| Compound | Symmetry | Functional | Formation energy [eV per atom] |
|---|---|---|---|
| As2In5Sb3 | R-3m, No. 166 | DFT-r2SCAN | -0.08 |